Simulation summary

clean tantalum (110) surface, ordered monolayer of the phosphonic acid C4H11O3P (R-PO(OH)2 → RPO3* + H2, R = butyl), 4.35 molecules/nm², 1 per cell
functional: optB88-vdW on rev-vdW-DF2 geometries
remark: this kind of calculation missed its lab check; such changes were mostly too negative; noisy by about 0.05 eV
work function shift relative to the uncoated surface: -2.09 eV

silicon at the Σ7 (321)[-111] symmetric tilt grain boundary in fcc copper, one solute per 0.96 nm² of boundary area
functional: DFT (PBEsol)
remark: only its sign in r2SCAN was checked against measurements
change in ideal work of separation per segregant atom, Rice-Wang thermodynamic model, segregant at its most favourable site on either fracture surface (negative if embrittling): 0.04 eV

monoclinic Ga2O3, beryllium dopant on a gallium site, charge 0, spin 1/2, on the Ga site with 4 O at a mean 1.84 Å, about Cs symmetry, nucleus: Ga with 4 O at 1.82 to 1.86 Å, 3.24 Å from the atom with the most spin
functional: PBEsol on HSE06 geometries
remark: the isotropic part lacks core polarization
Fermi contact term for ⁶⁹Ga: -3.98 MHz
axial hyperfine coupling constant b of ⁶⁹Ga (with A∥ = a + 2b): 0.44 MHz

CdSe in F-43m, in tension along [100], other stresses relaxed
functional: RPBE
remark: the same calculation in r2SCAN missed its lab check; in r2SCAN an instability sets in before the peak
ideal tensile strength σ_ideal at the first Cauchy stress maximum: 14.5 GPa

(10-10)-oriented AlN whose outermost Al atoms each carry one NH2 and whose outermost N atoms each carry one H, In atom (bonded to 3 C, and to N of the surface) of intact adsorbed InMe3, 1.08 nm⁻² coverage
functional: r2SCAN ΔSCF on r2SCAN+rVV10 geometries
remark: its lab check passed, but had no case like this; its calibration, in a metal, may not carry over
In 3d5/2 BE (vs. E_vac of the adsorbate-free surface, one-point calibration to experiment): 447.86 eV

the aqueous oxidation of the Si-Ge bond of SiH(GeH3)2-GeH3 (a cluster model of SiGe) by H2O2 with HCl, 3 further explicit waters, etchant at 1 mol/L, its parts already together, one-step oxidation
functional: ωB97M-V/SMD//B3LYP-D4
remark: this method missed its lab check
Gibbs free energy of the reactant complex relative to the separated reactants at 25 °C: 25.5 kJ mol⁻¹
relative Gibbs energy of the TS referenced to separated reactants (Si-O forms, Ge-O forms, Si-Ge breaks, O-O breaks, 2 H transfers, 25 °C): 141.2 kJ mol⁻¹
relative free energy of the product complex (PC) at 25 °C, with the sum of the isolated reactants set to zero: -394.8 kJ mol⁻¹

cubic SrTiO3 (Pm-3m) with a 1.23% Cl fraction on the O sublattice (6.2×10²⁰ cm⁻³), periodically repeated neutral dopants, lattice constants fixed at the undoped r2SCAN values, no SOC
functional: LAK on r2SCAN geometries
remark: not checked against measurements; forms that distort the whole host were lower
n/ND: 1

perovskite BaZrO3 with 1 Sc for Zr and 1 F for O in 8 formula units, lowest arrangement found, stress-free, space group Pm, pseudocubic axes a ≤ b ≤ c
functional: r2SCAN+rVV10
remark: not checked against measurements; its symmetry isn't settled
length of lattice vector a: 4.184 Å
b-axis lattice constant: 4.188 Å
c-axis lattice constant: 4.199 Å
V/f.u.: 73.58 Å3
average M–X–M angle between connected octahedra: 175.6 degrees

O_i point defect near the interface of a-HfO2 on a-Al2O3, a-HfO2, 1.8 Å from interface 1, neighbours 2 Al + 1 O at q = +2, 4 Al at q = -2, EF = VBM of a-HfO2, μ from the O2 molecule
functional: HISS
remark: one site in one model; the defect moves or rebonds away from this site; its depth differs with its charge; not checked against measurements
defect formation energy E_f for q = +2: -1.40 eV

GaSb (F-43m) with Cd on 6.25% of the Ga sites (1.1×10²¹ cm⁻³), periodic array of neutral dopants, at the undoped r2SCAN+rVV10 lattice, no spin-orbit coupling
functional: TASK on r2SCAN geometries
remark: not checked against measurements
Ec(L) − E_CBM in the undoped host: 0.225 eV
doping-induced shift of the L valley relative to the conduction band edge: -0.022 eV
Ec(0.81 ΓX) − E_CBM in the undoped host: 0.683 eV
doping-induced shift of the conduction band valley at 0.81 of the way from Γ to X relative to the band edge: -0.032 eV

Ga-on-Si substitution near the SiO2/polar Al0.25Ga0.75N interfaces, 2.0 Å into the amorphous SiO2 from interface 2, the N face, (000-1), of Al0.25Ga0.75N against SiO2, at a site bonded to 1 N + 3 O, Fermi level at the VBM of Al0.25Ga0.75N, against α-Ga and Si
functional: HISS
remark: one site in one model; not converged with the cell's size; a broken-symmetry spin state; a hybrid's energy for a metal is a doubtful reference; not checked against measurements
defect formation energy E_f for q = +1: 3.90 eV

3-layer stack of α-In2Se3-type Ga2Se3 (fourfold side down) in AbBcA BcCaB CaAbC stacking, stacking written from the bottom layer up, anion sites capitalized
functional: r2SCAN+rVV10
remark: not checked against measurements
absolute electrostatic potential step across an isolated α-In2Se3-type Ga2Se3 layer on this lattice: 1.285 V

m-HfO2, complex formed by a tantalum dopant on a hafnium site and a barium dopant on a hafnium site, μ_tot(q = -1) = 0 μB, μ_tot(q = -2) = 1 μB
functional: HISS + one-dimensional multiphonon theory with HSE06 coupling
remark: such values missed their lab check badly, and real capture can be far faster
electron-capture cross section of the -1 charge state at room temperature, direct multiphonon process: 4.2e-16 cm²

clean rutile SnO2(110), C atom (in C3H9Si; bonded to 3 H and Si; C-Si 1.85 Å; one of 2 alike) of reacted SiMe3Cl (split into C3H9Si (on O) and Cl (on Sn)), 0.78 nm⁻² coverage
functional: PBEsol ΔSCF on r2SCAN+rVV10 geometries
remark: not checked against measurements; other products may be lower
shift of the carbon 1s binding energy from that of carbon bonded to 3 H and one Si in trimethylsilyl chloride vapour: -0.76 eV

non-crystalline In–Ga–Zn oxide with [In]:[Ga]:[Zn] = 3:2:1, O atom (neighbours Ga at 1.88 Å (which has 6 O), Ga at 1.92 Å (5 O), Zn at 1.94 Å (4 O), Zn at 2.37 Å (5 O)), pristine structure from quench run 6, 1 eV line broadening, absolute energy scale set by the measured peak of ZnO
functional: r2SCAN with a full core hole
remark: not checked against measurements; a learned potential made the glass
cross section at the 1st of 3 maxima in the O K-edge NEXAFS spectrum: 1.43 Mb
σ_peak (O K-edge, 2nd of 3 peaks): 0.80 Mb
σ_peak (O K-edge XAS, peak 3 of 3): 0.65 Mb

initially bare (10-10) surface of GaN after replacing 3.0 N per nm² with 3 Br each, reaction N(surface) + 3 HBr(g) → 3 Br(surface) + NH3(g), cell area 0.99 nm²
functional: RPBE//r2SCAN+rVV10
remark: not checked against measurements; a rebuilt layer, which a real surface needn't reach
average reaction energy from zero to this coverage: -2.71 eV
mean energy change of the reaction on going from 2.0 nm⁻² to this coverage: -1.79 eV

cubic diamond (C), complex formed by a substitutional nitrogen impurity and a substitutional germanium impurity, q = +1
functional: DFT (r2SCAN)
remark: such values missed their lab check; one k-point can split like atoms by about 0.3 eV
average change in carbon 1s binding energy from its perfect-crystal value for 3 atoms 1.9 Å from the defect center (initial-state approximation): 2.25 eV
average change in carbon 1s binding energy from its perfect-crystal value for 3 atoms 2.2 Å from the defect center (initial-state approximation): -0.07 eV
average change in carbon 1s binding energy from its perfect-crystal value for 6 atoms 2.6 Å from the defect center (initial-state approximation): 1.07 eV
average change in carbon 1s binding energy from its perfect-crystal value for 3 atoms 3.1 Å from the defect center (initial-state approximation): 0.86 eV

pristine Ir(111), band of the C-O stretch of CO bonded to three Ir (one mode per cell) at the reacting site after the step CoCp(CO)2 → Co(C5H5)(CO)* + CO*, simulation cell of 1.0 nm²
functional: r2SCAN+rVV10
remark: the product may have lower forms
average length of the stretching bonds: 1.194 Å
Cartesian IFC between the bonded atoms in the bond direction: 71.3 eV/Å²

hydroxylated α-quartz SiO2(0001) (9.7 geminal silanols/nm²), etch step (*O)SiF3 + CH3F(g) → *OCH3 + SiF4(g) (CH3F breaking the last Si-O back bond; once the site has reacted with 1 HF), in-plane cell area of 1.44 nm²
functional: HSE06-D3(BJ)//r2SCAN+rVV10
remark: other bonds change too
calculated thin-slab E_gap incl. surface states after reaction and desorption of any volatile product: 7.17 eV
highest occupied eigenvalue of the reacted slab, referenced to the vacuum level, with no gas-phase products present: -8.60 eV
bottom of the slab's unoccupied states relative to vacuum at the end of the step, with any evolved gas removed: -1.43 eV

Si–Si bond rupture in aqueous medium with F⁻ as the etching species (silicon represented by the cluster Si(SiH3)(OH)2–SiH3), 2 additional explicit water molecules, 1 M etchant, associative mechanism
functional: r2SCAN-D4/SMD//B3LYP-D4
remark: this method missed its lab check
effective activation Gibbs energy at 25 °C (maximum rise above the lowest preceding minimum, reactants included): 35.0 kJ mol⁻¹
common logarithm of the transition-state theory (TST) rate per bond per second in 1 molar etchant at 25 °C: 6.7

an O vacancy near the interface of amorphous ZrO2 on amorphous Al2O3, 5.2 Å into the amorphous Al2O3 from interface 1
functional: TASK
remark: one site in one model; a metastable level in HSE06; the same calculation in HSE06 missed its lab check
(+1/0) charge transition level above the a-ZrO2 VBM: 2.30 eV

S vacancy near the interface between amorphous HfO2 and monolayer MoS2, HfO2 on top, 1.5 Å into the monolayer MoS2 from interface 1, at a site bonded to 3 Mo, Fermi level at the VBM of monolayer MoS2, against orthorhombic S8
functional: r2SCAN+rVV10
remark: one site in one model; not checked against measurements
defect formation energy E_f for q = 0: 3.11 eV
defect formation energy E_f for q = -2: 6.23 eV

bilayer of ZrSSe (S-Zr-Se from the bottom) on ZrSSe (Se-Zr-S from the bottom) in AcB CbA stacking, stacking written from the bottom layer up, anion sites capitalized
functional: rev-vdW-DF2 with spin-orbit coupling
remark: not checked against measurements
calculated band gap: 0.3 eV

bare amorphous Al2O3, C atom (in C2H5O; bonded to 2 H, O and C) of reacted EtOH (split into C2H5O (on Al) and H (on O)), coverage 0.90 per nm²
functional: PBEsol ΔSCF on r2SCAN+rVV10 geometries
remark: not checked against measurements; one small patch, and a learned potential made the glass; other products may be lower
C 1s core-electron binding-energy shift referenced to the C with 2 H, O and C neighbours in gas-phase EtOH: -0.59 eV